Calculated properties

According to r²SCAN+rVV10 with HSE06 band edges, P-3m1 Ta2C(01-11) on C2/c Nb2O5(100) (remark: this method failed a lab check: a barrier's change between two metals on one substrate) has an electron barrier of 0.767 eV and a hole barrier of 3.34 eV. At the r²SCAN+rVV10 with HSE06 band edges level, R-3m Bi(0001) on Pa-3 SrN2O6(110) (remark: this method failed a lab check: a barrier's change between two metals on one substrate) shows an electron barrier of 0.879 eV and a hole barrier of 4.90 eV. According to r²SCAN+rVV10 with HSE06 band edges, a tetragonal NbAs(001) contact to tetragonal AlGaAs2(001) [zincblende (100)] (remark: this method failed a lab check: a barrier's change between two metals on one substrate) has an electron barrier of 0.799 eV and a hole barrier of 0.951 eV. At the r²SCAN+rVV10 with HSE06 band edges level, the Sn(100)/ZrO2-terminated BaZrO3(001) interface shows an electron barrier of 1.59 eV. According to r²SCAN+rVV10 with HSE06 band edges, monolayer ZrS3 on Cr(110) (remark: the sheet didn't stay whole; this method failed a lab check: a barrier's change between two contacts, against spectra) has an electron barrier of -0.0687 eV and a hole barrier of 2.09 eV. At the r²SCAN+rVV10 with HSE06 band edges level, a cubic LaRh2(100) contact to tetragonal Cu2ZnSnS4(100) (remark: this method failed a lab check: a barrier's change between two metals on one substrate) shows an electron barrier of 0.499 eV and a hole barrier of 0.831 eV. According to r²SCAN with HSE06 band edges, TiAl on Si(001) (remark: this method failed a lab check: a barrier's change between two nitrides or other such compounds on Si or Ge) has an electron barrier of 0.296 eV and a hole barrier of 0.823 eV. According to r²SCAN+rVV10 with HSE06 band edges, a cubic Ta(100) contact to cubic CaTe(100) (remark: this method failed a lab check: a barrier's change between two metals on one substrate) has an electron barrier of 0.121 eV and a hole barrier of 1.90 eV. According to r²SCAN+rVV10 with HSE06 band edges, P63/mmc Hf(0001) on P63/mmc LaSeF(0001) (remark: this method failed a lab check: a barrier's change between two metals on one substrate) has an electron barrier of -0.0176 eV and a hole barrier of 2.47 eV. At the r²SCAN+rVV10 with HSE06 band edges level, I4/m Ta4N5(001) on Fdd2 TiP2S6(110) (remark: this method failed a lab check: a barrier's change between two metals on one substrate) shows an electron barrier of 0.346 eV and a hole barrier of 1.98 eV. According to r²SCAN+rVV10 with HSE06 band edges, a cubic YP(100) contact to monoclinic SrBiO3(010) (remark: this method failed a lab check: a barrier's change between two metals on one substrate) has an electron barrier of -0.149 eV and a hole barrier of 1.24 eV. According to r²SCAN+rVV10 with HSE06 band edges, a cubic Cu(111) contact to orthorhombic PtF4(110) (remark: this method failed a lab check: a barrier's change between two metals on one substrate) has an electron barrier of 1.06 eV and a hole barrier of 2.24 eV. At the r²SCAN+rVV10 with HSE06 band edges level, a cubic PrMg(110) contact to 4H SiC(11-20) (remark: this method failed a lab check: a barrier's change between two metals on one substrate; 4f levels left out) shows an electron barrier of 1.80 eV and a hole barrier of 1.34 eV. According to r²SCAN+rVV10 with HSE06 band edges, single-layer GaTe contacted by In(001) (remark: this method failed a lab check: a barrier's change between two contacts, against spectra) has an electron barrier of 0.477 eV and a hole barrier of 1.65 eV. At the r²SCAN+rVV10 with HSE06 band edges level, an orthorhombic ScSi(111) contact to trigonal CaCd2As2(10-11) (remark: this method failed a lab check: a barrier's change between two metals on one substrate) shows an electron barrier of 0.312 eV and a hole barrier of 0.593 eV. At the r²SCAN+rVV10 with HSE06 band edges level, a cubic CuAu3(100) contact to tetragonal Cu2WS4(001) (remark: this method failed a lab check: a barrier's change between two metals on one substrate) shows an electron barrier of 0.672 eV and a hole barrier of 1.63 eV. According to r²SCAN+rVV10 with HSE06 band edges, a cubic Co2FeAl(110) contact to orthorhombic CaSnO3(001) (remark: this method failed a lab check: a barrier's change between two metals on one substrate) has an electron barrier of 0.207 eV and a hole barrier of 4.00 eV. According to r²SCAN with HSE06 band edges, the interface between Bi and ZnSe(110) (remark: this method failed a lab check: a barrier's change between two contacts on one III–V crystal; this method failed a lab check: a barrier's change between two nitrides or other such compounds on Si or Ge) has an electron barrier of 0.625 eV and a hole barrier of 1.67 eV. As measured, Bi on ZnSe has a Schottky barrier for electrons of 1.14 eV (300 K, n-type, highest reported value). According to r²SCAN+rVV10 with HSE06 band edges, an orthorhombic Y4C5(100) contact to orthorhombic SiSe2(110) (remark: this method failed a lab check: a barrier's change between two metals on one substrate) has an electron barrier of 1.44 eV and a hole barrier of 1.22 eV. According to r²SCAN+rVV10 with HSE06 band edges, a cubic Ag(111) contact to rhombohedral CaCO3(10-11) (remark: this method failed a lab check: a barrier's change between two metals on one substrate) has an electron barrier of 3.60 eV and a hole barrier of 3.53 eV. At the r²SCAN with HSE06 band edges level, the interface between Ga and AlGaSb2(110) (remark: this method failed a lab check: a barrier's change between two contacts on one III–V crystal; this method failed a lab check: a barrier's change between two nitrides or other such compounds on Si or Ge) shows an electron barrier of 0.603 eV and a hole barrier of 0.245 eV. According to r²SCAN+rVV10 with HSE06 band edges, a cubic Au(111) contact to rhombohedral Ba2BiSbO6(10-11) (remark: this method failed a lab check: a barrier's change between two metals on one substrate) has an electron barrier of 2.18 eV and a hole barrier of 0.524 eV. At the r²SCAN+rVV10 with HSE06 band edges level, R-3m Y2C(0001) on P63mc AlN(0001)A (remark: this method failed a lab check: a barrier's change between two metals on one substrate) shows an electron barrier of 2.54 eV and a hole barrier of 3.10 eV. At the r²SCAN+rVV10 with HSE06 band edges level, a tetragonal TaO2(100) contact to trigonal BaMg2P2(0001) (remark: this method failed a lab check: a barrier's change between two metals on one substrate) shows an electron barrier of 1.14 eV and a hole barrier of 0.620 eV.